Computed values

| formula | case | method | remark | sole stable charge state within the GaN band gap [e] |
|---|---|---|---|---|
| oxygen vacancy near the Al2O3/GaN(0001) interface | 2.7 Å from the Ga-face GaN (0001) interface (interface 1) into the amorphous Al2O3 | TASK | one site in one model; shallow levels aren't counted; includes a wider rearrangement of the stack; a lower structure may be missing | 2 |